Calculations on zinc on the aluminum site next to oxygen on the nitrogen site in wurtzite AlN (P63mc, no. 186) (charge +1, spin 1/2, about Cs symmetry, nucleus: N with 4 Al at 1.89 Å, 2.95 Å from the atom with the most spin, mean of 2 alike) with DD-PBE0 on HSE06 geometries yield an isotropic ¹⁴N hyperfine coupling a of 1.86 MHz, an axial ¹⁴N hyperfine coupling b (A∥ = a + 2b) of 2.47 MHz, a quadrupole coupling eQVzz/h of ¹⁴N of 0.32 MHz and a net spin on the atom (in its Voronoi cell) of 0.044 electrons.
With DD-PBE0 on HSE06 geometries, we obtain for Al on Si's site next to Mg on Si's site in β-Si3N4 (P63/m) (charge 0, spin 1/2, about C1 symmetry, nucleus: N with 2 Si at 1.73 Å and 1 Mg at 2.05 Å, with the most spin) an isotropic ¹⁴N hyperfine coupling a of 21.2 MHz, an axial ¹⁴N hyperfine coupling b (A∥ = a + 2b) of 34.1 MHz, a quadrupole coupling eQVzz/h of ¹⁴N of 4.44 MHz and a net spin on the atom (in its Voronoi cell) of 0.716 electrons.
Calculations on calcium on the gallium site next to arsenic on the nitrogen site in wurtzite GaN (P63mc, no. 186) (charge +2, spin 1/2, about C1 symmetry, nucleus: N with 1 As at 1.88 Å, 2 Ga at 1.95 to 1.96 Å and 1 Ca at 2.22 Å, 1.88 Å from the atom with the most spin) with r2SCAN on HSE06 geometries (remark: in a test radical the isotropic part was over 25% off the all-electron value) yield an isotropic ¹⁴N hyperfine coupling a of 7.13 MHz and an axial ¹⁴N hyperfine coupling b (A∥ = a + 2b) of 5.57 MHz.
Calculations on Mn on B's site in BN (F-43m) (charge 0, spin 2, about D2d symmetry, nucleus: N with 4 B at 1.56 to 1.58 Å, 3.01 Å from the atom with the most spin, mean of 12 alike) with PBEsol on HSE06 geometries (remark: the ground state is unsure) yield an isotropic ¹⁴N hyperfine coupling a of 0.32 MHz, an axial ¹⁴N hyperfine coupling b (A∥ = a + 2b) of 0.20 MHz, a quadrupole coupling eQVzz/h of ¹⁴N of 0.27 MHz and a net spin on the atom (in its Voronoi cell) of 0.005 electrons.